Simulation summary

According to r²SCAN, a Ga atom (bonded to 4 O; 2.89 Å from the defect) at interstitial H (charge -1; as a hydroxyl; nearest metals Ga at 2.4 Å, Ga at 2.5 Å, Ga at 2.5 Å, Ga at 2.7 Å and Ga at 2.9 Å) in amorphous Ga-Zn oxide (Ga:Zn = 5:1) (remark: such values missed their lab check; a learned potential made the glass; metals trap two of the electrons; includes a lasting rearrangement of the glass) has a ⁷¹Ga quadrupolar coupling constant C_Q of 12.3 MHz and an asymmetry parameter of the nuclear quadrupole interaction of 0.38.
At the HSE06 on r2SCAN geometries level, a Ga atom (bonded to 4 O; to 5 O without the defect; 3.03 Å from the defect) at an O vacancy holding one H (charge +1; as H on metal; the missing O was bonded to 1 In and 3 Ga; nearest metals Ga at 1.9 Å, Ga at 1.9 Å, Ga at 2.4 Å, In at 2.7 Å and Ga at 3.2 Å) in amorphous In-Ga oxide (In:Ga = 1:2) (remark: such values missed their lab check; a learned potential made the glass) shows a ⁷¹Ga quadrupolar coupling constant C_Q of -18.0 MHz.
At the r²SCAN level, a Ga atom (bonded to 4 O at 1.80 to 1.89 Å) in amorphous In-Ga-Zn-O (In:Ga:Zn = 1:4:1) (quenched, defect-free, sample ID 6) (remark: such values missed their lab check; a learned potential made the glass; the sign means little, as η is near 1) shows a ⁷¹Ga quadrupolar coupling constant C_Q of 11.1 MHz and an asymmetry parameter of the nuclear quadrupole interaction of 1.
At the r²SCAN level, a Ga atom (with a share of the trapped electrons; neighbours O at 1.89, 1.93 and 1.93 Å; nearest metal Zn at 2.51 Å; 1.71 Å from the defect) at an O vacancy (charge 0; the missing O was bonded to 1 Ga and 3 Zn; nearest metals Zn at 1.6 Å, Ga at 1.7 Å, Zn at 2.3 Å, Zn at 2.5 Å and In at 3.2 Å) in amorphous In-Ga-Zn-O (In:Ga:Zn = 3:2:1) (remark: such values missed their lab check; a learned potential made the glass) shows a ⁷¹Ga quadrupolar coupling constant C_Q of -15.0 MHz and an asymmetry parameter of the nuclear quadrupole interaction of 0.43.
At the r²SCAN level, a Ga atom (with a share of the trapped electrons; neighbours O at 1.82, 1.88 and 1.93 Å; nearest metal Ga at 2.44 Å; 5.41 Å from the defect) at interstitial H (charge -1; as a hydroxyl; nearest metals Ga at 2.4 Å, Zn at 2.5 Å, Zn at 2.7 Å, Ga at 3.2 Å and Ga at 3.2 Å) in amorphous gallium zinc oxide with an atomic Ga:Zn ratio of 2:1 (remark: such values missed their lab check; a learned potential made the glass; metals trap two of the electrons) shows a ⁷¹Ga quadrupolar coupling constant C_Q of 15.7 MHz and an asymmetry parameter of the nuclear quadrupole interaction of 0.88.
According to HSE06 on r2SCAN geometries, a Ga atom (bonded to 4 O at 1.80 to 1.85 Å) in amorphous Ga2O3 (defect-free, quenched sample 5) (remark: such values missed their lab check; a learned potential made the glass; the sign means little, as η is near 1) has a ⁷¹Ga quadrupolar coupling constant C_Q of -13.9 MHz.
At the r²SCAN level, a Ga atom (bonded to 5 O; to 4 O without the defect; 3.62 Å from the defect) at an O vacancy (charge +2; the missing O was bonded to 3 Ga; nearest metals Ga at 2.2 Å, Ga at 2.3 Å, Ga at 2.3 Å, Ga at 3.4 Å and In at 3.4 Å) in amorphous indium gallium oxide with an atomic In:Ga ratio of 1:5 (remark: such values missed their lab check; a learned potential made the glass) shows a ⁷¹Ga quadrupolar coupling constant C_Q of -23.8 MHz and an asymmetry parameter of the nuclear quadrupole interaction of 0.50.
According to r²SCAN, a Ga atom (bonded to 4 O; 3.77 Å from the defect) at interstitial H (charge +1; as a hydroxyl; nearest metals In at 2.6 Å, Zn at 2.7 Å, In at 2.8 Å, Zn at 2.9 Å and In at 3.0 Å) in amorphous In-Ga-Zn-O (In:Ga:Zn = 1:2:1) (remark: such values missed their lab check; a learned potential made the glass) has a ⁷¹Ga quadrupolar coupling constant C_Q of 21.9 MHz and an asymmetry parameter of the nuclear quadrupole interaction of 0.85.